DFT results

Calculations on Ta on the Ti site (Ta_Ti) (site 2 of 2) in Ti3VSi8 [C222, #21] (substituted fraction x = 1/6) with r²SCAN yield a density of electronic states g(E) within roughly 0.4 eV on either side of the Fermi level of 0.288 states/eV per atom.

With r²SCAN, we obtain for a neutral S vacancy defect (Vac_S) (2-fold site) in NaS2 [I-42d, #122] (in the sodium-rich limit, using a cell of 24 atoms) (remark: doubtful: it includes the strain energy of another functional's geometry) an E_f of -0.44 eV.

With GGA-PBEsol, we obtain for the (010) surface of TiVSi4 [Amm2] (3.5 Å film) a WF of 4.57 eV.

With GGA-PBE, we obtain for a neutral O interstitial in CsTlSnF6 [P3m1] (27-atom cell) a maximum host-atom displacement Δr_max of 1.304 Å.

Calculations on F on the H site (F_H) in fluorite-type LuH2 [Fm-3m, #225] (substituted fraction x = 1/16) with r²SCAN yield a cell length a of 5.037 Å, an average nearest-neighbor distance at the 4-coordinate dopant site of 2.256 Å and a change in cell volume per atom of 2.041 %.

Calculations on the (0001) face of GaAlO3 [R-3, #148] (8.9 Å thick film) with LDA (remark: doubtful: it includes the strain energy of another functional's geometry) yield a surface formation energy of 1.24 J/m².

Calculations on the (100) face of VO2(B) (5.7 Å thick film) with MACE-MPA-0 (machine-learned potential) yield a surface formation energy of 0.44 J/m².

Calculations on rock-salt TiN with PET-OMAD-S (machine-learned potential) yield a heat of formation of -1.97 eV per atom. In experiments on it, the formation enthalpy is -337.86 kJ/mol (298 K).

Calculations on SnTiSiO6 [P1, #1] with MACE-MPA-0 (machine-learned potential) yield a heat of formation of -2.53 eV per atom.

With GGA-PBEsol, we obtain for a neutral Ti vacancy defect (Vac_Ti) (next to 4 C and 2 N) in Ti4CN3 [P4/mmm, #123] (32-atom supercell) a density of electronic states g(E) within roughly 0.4 eV on either side of the Fermi level of 0.309 states/eV per atom.

Calculations on the (110) face of SnSiC2 [I-42d, #122] (6.7 Å thick film) with GGA-PBE yield an ionization energy of 4.99 eV.

With HSEsol, we obtain for the (11-20) face of Cd2SeTe [P3m1, #156] (11.0 Å thick film) an ionization energy of 5.99 eV.